Ba2CaF6 (P-3m1) was studied in PBEsol, where its elastic constant C33 equals 107.2 GPa and its elastic constant C44 equals 31.03 GPa.
Pt3Te2 (I4/mmm) was studied in PBE+D3(BJ), where its elastic constant C33 equals 79.62 GPa and its elastic constant C44 equals 3.53 GPa.
LaRu3B2 (P6/mmm) was studied in r²SCAN, where its elastic constant C33 equals 363.8 GPa, its elastic constant C44 equals 98.40 GPa, its Poisson's ratio (Hill average) equals 0.300, its longitudinal speed of sound in a polycrystal equals 6.151 km/s, its transverse speed of sound in a polycrystal equals 3.285 km/s and its elastic Debye temperature equals 458.1 K.
Ni6TlAlN2 (P4/mmm) was studied in r²SCAN, where its elastic constant C33 equals 300.4 GPa and its elastic constant C44 equals 53.04 GPa.
BaCa2NSb (P4/mmm) was studied in PBE, where its elastic constant C33 equals 92.00 GPa, its elastic constant C44 equals 29.18 GPa and its Poisson's ratio (Hill average) equals 0.197.
SrCd2PSb (P3m1) was studied in PBEsol, where its elastic constant C33 equals 78.09 GPa and its elastic constant C44 equals 21.45 GPa.
Within LDA, ScBSe3 (I-4m2) is found to have an elastic constant C33 of 171.7 GPa, an elastic constant C44 of 28.30 GPa, a Poisson's ratio (Hill average) of 0.287, a longitudinal speed of sound in a polycrystal of 5.478 km/s, a transverse speed of sound in a polycrystal of 2.992 km/s and an elastic Debye temperature of 369.4 K.
HfTi2N3 (P-3m1) was studied in PBEsol, where its elastic constant C33 equals 490.4 GPa and its elastic constant C44 equals 217.3 GPa.
Within PBE, In5GaP5Sb (P3m1) is found to have an elastic constant C33 of 112.0 GPa, an elastic constant C44 of 24.85 GPa, a Poisson's ratio (Hill average) of 0.275 and a Vickers hardness (empirical estimate) of 4.410 GPa.
Within PW91, In4GaTe5 (R-3m) is found to have an elastic constant C33 of 56.47 GPa and an elastic constant C44 of 18.01 GPa.
In2SeS (P6_3mc) was studied in rVV10, where its elastic constant C33 equals 40.58 GPa, its elastic constant C44 equals 8.10 GPa and its Poisson's ratio (Hill average) equals 0.296.
Within PBEsol, Mg2AsBr (R3m) is found to have an elastic constant C33 of 29.34 GPa and an elastic constant C44 of 7.95 GPa.
Within PBEsol, VMoC (I-4m2) is found to have an elastic constant C33 of 268.6 GPa and an elastic constant C44 of 121.3 GPa.
Zr3CN2 (I4/mmm) was studied in PBE, where its elastic constant C33 equals 487.4 GPa and its elastic constant C44 equals 147.0 GPa.
Within r²SCAN+D3(BJ)-ATM, La3Te2S (I4/mmm) is found to have an elastic constant C33 of 122.2 GPa, an elastic constant C44 of 17.52 GPa, a highest zone-centre vibration of the computed cell of 290.8 cm⁻¹, a Poisson's ratio (Hill average) of 0.295, a longitudinal speed of sound in a polycrystal of 4.059 km/s and a transverse speed of sound in a polycrystal of 2.188 km/s.
Within PBEsol, WGeSi (I4mm) is found to have an elastic constant C33 of 456.8 GPa and an elastic constant C44 of 177.8 GPa.